Calculated properties

| crystal | symmetry | system | method | remark | result |
|---|---|---|---|---|---|
| dissociative (e,2e) ionization of gas-phase C₂H₃ to CH⁺ and neutral CH₂ | - | parent molecule: vinyl radical | B2GP-PLYP-D3(BJ)//ωB97X-D3(BJ) | not checked against measurements | thermodynamic threshold (T = 0 K) 17.79 eV |
| orthorhombic LaNb₂O₇Rb₂ | Cmcm, no. 63 | r2SCAN-relaxed structure, c < b < a | LAK + Boltzmann transport with a constant mean free path | not checked against measurements | transverse ordinary magnetoresistance Δρ/ρ0 (three-axis mean, B × mean free path = 100 T·nm) 0.51 %; transverse ordinary magnetoresistance Δρ/ρ0 (three-axis mean, B × mean free path = 1000 T·nm) 30 %; three-axis-averaged longitudinal orbital magnetoresistance at Bλ = 100 T·nm 0.73 %; three-axis-averaged longitudinal orbital magnetoresistance at Bλ = 1000 T·nm 17 % |